First-principles data

cubic PtS₂ in Fd-3m by DFT-HSE06 => lattice constant a 9.984 Å
triclinic Zn₂SeTe in P1 by DFT-r2SCAN => lattice constant a 4.172 Å, lattice constant b 7.208 Å, lattice constant c 7.211 Å
orthorhombic Sn₂GeSi₂ in Imm2, In replacing Si (In(Si)) (site 4 of 4), 25% In by DFT-r2SCAN => lattice constant a 4.282 Å, lattice constant b 4.145 Å, lattice constant c 31.26 Å, mean distance from the doped site to its 4 nearest neighbours 2.748 Å, change in volume per atom 5.917 %
trigonal Zn₂Ni₃Mn in P-3m1 by DFT-PBEsol => lattice constant a 4.020 Å, lattice constant c 9.854 Å
Ag2MnSnS4 in I-42m, Pb substituting for Sn, 1 in 4 by DFT-PBEsol => lattice constant a 5.594 Å, lattice constant c 11.57 Å, mean distance from the doped site to its 4 nearest neighbours 2.677 Å, change in volume per atom 0.418 %
Ge9Si in Cm, In substituting for Ge (site 4 of 9), 1 in 45 by DFT-r2SCAN => lattice constant a 13.29 Å, lattice constant b 4.006 Å, lattice constant c 9.806 Å, mean distance from the doped site to its 4 nearest neighbours 2.573 Å, change in volume per atom 0.934 %
NiAs-type TiSe, Te replacing Se (Te(Se)), 1 in 18 by DFT-r2SCAN => lattice constant a 3.449 Å, lattice constant c 6.761 Å, mean distance from the doped site to its 6 nearest neighbours 2.755 Å, change in volume per atom 1.506 %
trigonal Ba₂SeH₂ in P-3m1 by DFT-r2SCAN => lattice constant a 4.593 Å, lattice constant c 7.518 Å
orthorhombic VOF in Pnma by DFT-HSE06 => lattice constant a 7.087 Å, lattice constant b 3.238 Å, lattice constant c 5.152 Å
rhombohedral ZnHg₃STe₃ in R3m, Li replacing Zn (Li(Zn)), 1 in 4 by DFT-r2SCAN => lattice constant a 8.876 Å, lattice constant c 10.94 Å, mean distance from the doped site to its nearest neighbour 2.373 Å, change in volume per atom -0.193 %
hexagonal In₂TeSe in P-6m2, Ga replacing In (Ga(In)) (next to 1 In and 3 Te), 1 in 16 by r2SCAN+D3(BJ) => lattice constant a 4.159 Å, lattice constant c 17.26 Å, mean distance from the doped site to its 4 nearest neighbours 2.654 Å, change in volume per atom -1.024 %
monoclinic Lu₄As₂SbBi in P2/m by DFT-r2SCAN => lattice constant a 7.202 Å, lattice constant b 4.162 Å, lattice constant c 7.301 Å, density 9.487 g/cm³, mean distance to the nearest neighbour 2.912 Å, β of the conventional cell 109.2 °